[r2SCAN meta-GGA] Ca4Pd3Pt [P4/mmm]: enthalpy of formation = -0.73 eV atom⁻¹
[r2SCAN+rVV10] NaMgF3(001) [Pnma]/SrMnO3(110) [Pm-3m] junction, coincidence cell 2: W_sep = 2.03 J m⁻², smallest cross-interface atomic separation = 2.00 Å, interface dipole potential = -0.0491 eV